Computed values

According to rev-vdW-DF2, Ge in place of one Ni atom 0.2 Å below the Al/Ni-terminated NiAl(110) surface (Ge relaxes off the site) (remark: this method missed its lab check on pure metals) has a reaction energy for substituting Ge for Ni, consuming solid Ge and forming ferromagnetic solid Ni of 0.51 eV and an energy of segregation from the corresponding site 4.2 Å deep to this site (negative if favorable) of -1.95 eV.
According to r²SCAN ΔSCF, zinc replacing magnesium (Zn_Mg) in magnesium oxide MgO (charge 0, atom: O with 5 Mg at 2.08 to 2.10 Å and 1 Zn at 2.13 Å, 2.1 Å from the defect) (remark: such values missed their lab check) has an EB(O 1s) − EB(O 1s, perfect crystal) of -0.04 eV, an initial-state term of ΔEB(O 1s) (defective minus perfect crystal) of 0.15 eV and a ΔEB(O 1s) due to final-state effects (vs. the pristine host) of -0.19 eV.
At the RPBE//rev-vdW-DF2 level, scission of surface-bound CH3C(CH2)NC(CH3)N into surface-bound CH3C(CH2)N and CH3CN on Cu(111) shows an activation barrier relative to the adsorbed reactant of 1.45 eV.
According to r²SCAN molecular dynamics, one impact of a neutral 25 eV Ar atom on Si(100)-(2×1), with one Cl on each dimer atom (incident along the normal, aimed at a point 0.1 Å from the middle of the widest gap between the top atoms, on a line that passes 1.90 Å from Si 1.2 Å below the top and 0.15 Å from Si 2.5 Å below the top, slab at 0 K, depths below the host's highest atom, negative above it) (remark: one trajectory, not a mean) has a projectile KE after 556 fs of 0.03 eV.
At the r2SCAN level, a Ga atom (bonded to 4 O; 3.72 Å from the defect) at interstitial H (charge +1; as a hydroxyl; nearest metals Zn at 2.5 Å, Zn at 2.5 Å, In at 2.8 Å, Zn at 3.4 Å and In at 3.5 Å) in amorphous InGaZnO4 of low density (5.53 g/cm³) (remark: not checked against measurements; a learned potential made the glass; without the cell's charged background, about 0.2 eV higher per unit of positive charge; with the core hole its sign may differ) shows a ΔEB(Ga 1s, initial state) with respect to the pristine-film Ga average of 0.41 eV and an initial-state Ga 1s core-level binding energy shift relative to the same atom in the defect-free structure of 0.10 eV.
At the TASK level, eta2-CuAl (C2/m) (remark: not checked against measurements) shows a ballistic-limit conductance per cross-sectional area, current crossing the (111) plane of 0.621 ×10¹⁵ S/m² and an orientation-averaged ballistic conductance per unit area of 0.601 ×10¹⁵ S/m².
According to HSE06 on r²SCAN+rVV10 geometries, a Ruddlesden-Popper Sr2TiO4 supercell (4 f.u.) containing 1 La on the Sr sublattice and 1 Sc on the Ti sublattice (lowest-energy configuration found, zero stress, space group P1) (remark: not checked against measurements) has a calculated VBM–CBM gap of 3.43 eV.
At the r²SCAN+rVV10 level, SiMe3(NHSiMe3) adsorbed on α-cristobalite SiO2(101) with 4.9 Si-CH3 per nm² (coverage 0.61 per nm², intact) (remark: not checked against measurements) shows an Ead (negative values indicate attraction to the surface) of -0.47 eV.
At the r²SCAN+rVV10 level, one gallium atom on free-standing graphene with a six-atom hole (one ring) whose 6 rim atoms are replaced by nitrogen (remark: this method missed its lab check) shows a depth of the deepest binding site below the free-atom energy (positive if bound) of 3.74 eV, a penetration transition-state energy vs. free atom of -3.63 eV, an energy at the most stable site relative to bulk Ga of -0.71 eV, an E_f of the penetration transition state (μ_Ga = bulk Ga) of -0.60 eV, an energy at the most stable site relative to an adatom on the pristine sheet of -2.76 eV and a ΔETS for passing through the sheet (ref. adatom on pristine sheet) of -2.65 eV.
According to r²SCAN+rVV10//rev-vdW-DF2, CH3NH on the (10-11) surface of ruthenium (remark: the same calculation in rev-vdW-DF2 missed its lab check) has an E_form (ref. CH4(g), NH3(g), H2(g)) of -0.16 eV.
According to r²SCAN-D4/SMD//B3LYP-D4, the aqueous cleavage of the Si-C bond of Si(OH)3-CH=CH2 (a cluster model of a low-k film, as made or after a plasma) by OH⁻ (3 additional explicit water molecules, 1 M etchant, associative mechanism) (remark: this method missed its lab check; the change with temperature is unreliable; B3LYP-D4 and ωB97M-V disagree, so the saddle may be misplaced) has a log10 k (Eyring, per bond, k in s⁻¹, 80 °C, 1 M etchant) of -4.1.
At the scalar-relativistic r²SCAN level, an isolated pair of neutral Sc and Co atoms (lowest electronic state found, spin-unrestricted) shows an excess of α over β electrons at an interatomic distance of 0.2 Å of 4, an excess of α over β electrons at an interatomic distance of 0.25 Å of 0.00, an excess of α over β electrons at an interatomic distance of 0.3 Å of 0.00, an excess of α over β electrons at an interatomic distance of 0.35 Å of 0.00, an excess of α over β electrons at an interatomic distance of 0.4 Å of 2 and an excess of α over β electrons at an interatomic distance of 0.45 Å of 2.
At the scalar-relativistic r²SCAN level, the Hf–Os pair (neutral atoms, isolated) (lowest electronic state found, relative to the separated-atom limit) (remark: not checked against measurements; lacks spin-orbit coupling, which matters here) shows a two-body interaction energy at 1.1 Å separation of 155.7 eV, a two-body interaction energy at 1.2 Å separation of 91.69 eV, a two-body interaction energy at 1.3 Å separation of 52.69 eV, a two-body interaction energy at 1.4 Å separation of 28.74 eV, a two-body interaction energy at 1.5 Å separation of 14.09 eV and a two-body interaction energy at 1.6 Å separation of 5.230 eV.
At the PBEsol ΔSCF on r²SCAN geometries level, N on Ge's site next to Si on Ge's site in diamond-cubic Ge (Fd-3m) (at the measured lattice, charge -1, atom: Ge with 1 N at 1.97 Å and 3 Ge at 2.45 to 2.54 Å, 2.0 Å from the defect) (remark: such values missed their lab check; one k-point can split like atoms by about 0.3 eV; less sure, as charge may have moved towards the hole) shows an EB(Ge 2p) − EB(Ge 2p, perfect crystal) of 0.28 eV.
At the ωB97M-V/SMD//B3LYP-D4 with no outer waters level, the aqueous species Ba(C2H4O7P2)(H2O)6²⁻ (distorted capped square antiprismatic, singlet, ligand bound by 3 phosphoryl O, protonated at alcohol O; ligand, in any protonation state: 1-hydroxyethane-1,1-diphosphonate) shows an E_HOMO of -8.884 eV, an E(LUMO) (may correspond to a diffuse state) of 0.395 eV, a solvation free energy (continuum model) of -1245.7 kJ/mol and a μ about the COM of 44.32 D.
According to RPBE//rev-vdW-DF2, the elementary step H2O* + Cl* → HCl* + OH* on Co/Si-terminated CoSi(100) (remark: only an estimate, as no saddle converged) has an E_act vs. separately adsorbed reactants of 0.60 eV.